DFT results

1. Rb₃SrIO₆ in R-3c: r²SCAN area-averaged γ of the equilibrium crystal shape (ECS) 0.43 J/m^2, largest {hkl} Wulff area fraction 77 %, flatness of the crystal's equilibrium form 1, degree of elongation of the equilibrium particle shape 3.19, particle sphericity from the Wulff construction 0.79, nanoparticle formation energy (size 5 nm) -1.510 eV/atom